DFT results

GGA-PBEsol gives the band of the rock of GeH3 bonded to Ge (4 modes per cell) at the reacting site after the step Ge2H6(g) → GeH3* + GeH3* (at two bonded surface atoms (bare Ge and bare Ge)) on Si(110) covered with hydrogen except at the reacting site (lateral cell size 1.3 nm²) (remark: the product may have lower forms) a harmonic wavenumber (intensity-weighted mean) of 442 cm-1.

HSE06-D3(BJ)//r2SCAN+rVV10 predicts that a neutral S atom on Si's site in Si(111):H (1.15 nm² slab cell) (remark: r2SCAN+rVV10 missed its lab check; the dopant has lost some of that site's bonds) has a segregation energy from the eighth atomic layer to the top atomic layer (negative if favourable) of -0.38 eV and a segregation energy from the eighth atomic layer to the fourth atomic layer (negative if favourable) of -0.04 eV.

LAK on r2SCAN geometries predicts that a Zn atom (bonded to 4 O; 3.92 Å from the defect) at an O vacancy (charge 0; the missing O was bonded to 2 Ga and 1 Zn; nearest metals Ga at 1.7 Å, Zn at 1.9 Å, Ga at 2.9 Å, Ga at 3.0 Å and Ga at 3.6 Å) in amorphous Ga-Zn oxide (Ga:Zn = 1:1) (remark: such values missed their lab check; a learned potential made the glass; includes a lasting rearrangement of the glass) has a quadrupole coupling C_Q of ⁶⁷Zn of 15.4 MHz.

r2SCAN with HSE06 band edges predicts that molybdenum at an interstitial site in Al₈SbAs₇ (F4̄3m, No. 216) (chemically ordered alloy) (remark: a lower state may be missing; such peaks were too low in GaN) has an emission peak if radiative (hole capture at charge 0) of 0.81 eV.